DFT results

compound & system & method & remark & ¹⁷O C_Q [MHz] \\
\hline
InGaZnO$_4$ with an amorphous structure & O atom (bonded to 2 Ga and 1 Zn; 2.94 Å from the defect) at interstitial H (charge -1; as a hydroxyl; nearest metals Zn at 2.4 Å, Ga at 2.4 Å, Zn at 2.7 Å, In at 3.1 Å and In at 3.3 Å) & LAK on r2SCAN geometries & such values missed their lab check; a learned potential made the glass; metals trap two of the electrons, and in HSE06 such forms are almost never as stable as charge +1; includes a lasting rearrangement of the glass; the sign means little, as η is near 1 & 2.98 \\